DFT results

[BEEF-vdW] triclinic K2Cu3Se4O12 in P-1, #2, Cl_O defect (site 5 of 6), 1 in every 24 substituted: M_tot per cell = 5 Bohr magnetons, largest local magnetic moment (spin contribution) = 0.607 Bohr magnetons